DFT results

## NaH₂N in No. 8
HSE results
⟨dNN⟩ (Na site, 14-fold coordination): 2.630 Å